First-principles data

Pt3Li2 (space group P-3m1) was studied in HSE06 (remark: without LO-TO splitting), where its highest phonon wavenumber at q = 0 (without LO–TO splitting) equals 473 cm⁻¹.
TaNi2 (space group Fd-3m) was studied in PBEsol (remark: without LO-TO splitting), where its highest phonon wavenumber at q = 0 (without LO–TO splitting) equals 408 cm⁻¹.